Simulation summary

K₂CuP (Cmcm) / r2SCAN / heat of formation -0.44 eV atom⁻¹
CrVO4-type thallic phosphate / r2SCAN+rVV10 / heat of formation -1.81 eV atom⁻¹
iron dioxide (P3̄1m) / r2SCAN+U / heat of formation -1.21 eV atom⁻¹
U₃ZrN₄S₂ (P3̄m1) / r2SCAN / heat of formation -1.89 eV atom⁻¹
LiVSi₂O₆ (Pbcn) / r2SCAN+U / heat of formation -2.90 eV atom⁻¹
Mg₃NF₃ (Pm3̄m) / HSE06 / heat of formation -2.66 eV atom⁻¹
Ti₃MoC₂Se₂ (P2₁/m) / PBE / heat of formation -0.84 eV atom⁻¹
Mn(OH)Cl (Pmn2₁) / r2SCAN+U+rVV10 / heat of formation -1.55 eV atom⁻¹
Si₃H(NH₂)NCl₇ (P1) / r2SCAN+D4 / heat of formation -1.12 eV atom⁻¹
KLi₂WO₃F₃ (Immm) / r2SCAN+rVV10 / heat of formation -2.81 eV atom⁻¹
CrV₄N₅ (Amm2) / PBE / heat of formation -1.04 eV atom⁻¹
K3Cr4S8 (R-3m) / PBE / heat of formation -0.77 eV atom⁻¹
K2ReBr2Cl4 (I4/m) / r2SCAN+rVV10 / heat of formation -1.48 eV atom⁻¹
AgAlSiTe4 (I-4) / r2SCAN / heat of formation -0.29 eV atom⁻¹
BaYbMg4P4 (P-3m1) / r2SCAN / heat of formation -1.13 eV atom⁻¹
CsGa₂₇Ge₂₅Te₂₆ (P1), spin-restricted / r2SCAN+rVV10 / heat of formation -0.28 eV atom⁻¹
Cs₂MnFeH₆ (I4/mmm) / r2SCAN / heat of formation 0.07 eV atom⁻¹
GdZnI₅ (P4/n) / r2SCAN+rVV10 / heat of formation -1.14 eV atom⁻¹
Na5InS4 (Pmmn) / r2SCAN / heat of formation -1.22 eV atom⁻¹
PbSnF₈ (Cmmm) / r2SCAN / heat of formation -2.33 eV atom⁻¹
LiTiRhAs (F4̄3m) / r2SCAN / heat of formation -0.59 eV atom⁻¹
UTa5Si3 (C222) / PBE / heat of formation -0.49 eV atom⁻¹
CaTmNiGe₃ (P6/mmm), spin-restricted / r2SCAN / heat of formation -0.70 eV atom⁻¹
La₂CdThO₆ (R3̄m) / HSE06 / heat of formation -3.12 eV atom⁻¹